Computed values

pyrite-type rhodium diselenide (Pa-3, No. 205) by OFR2 -> spin moment per Rh atom 0.00 μB
Heusler Rh2MnSn (Fm-3m) by RPBE -> spin moment per Rh atom 0.00 μB, spin moment per Mn atom 3.85 μB
CsCl-type RhHo by r²SCAN+D3 (remark: 4f moments left out) -> spin moment per Rh atom 0.00 μB
orthorhombic rhodium silicide Rh2Si (Pnma, No. 62) by HSE06 -> spin moment per Rh atom 0.27 μB
B2 RhHf by OFR2 -> spin moment per Rh atom 0.00 μB